Calculated properties

am-InGaZnO4 with a surface OH concentration of 6.9 per nm², surface Ga atom (bonded to 3 O, and to N of the adsorbate; 1.3 Å below the adsorbate-free surface's top heavy atom) beside the adsorbed product of the step O-Sn(iPr)(NMe2)2* + H2O → O-Sn(iPr)(NMe2)(OH)* + HNMe2 (earlier: Sn(iPr)(NMe2)3 binds at O-H and loses NMe2 as HNMe2), adsorbed at an areal density of 0.86/nm²
functional: r2SCAN+rVV10
remark: one small patch, and a learned potential made the glass; the surface is metastable, as it has a lower form; the product may have lower forms
minimum Ga–O bond length: 1.82 angstrom
longest Ga-O bond distance: 1.89 angstrom
d(Ga–N_ads): 1.98 angstrom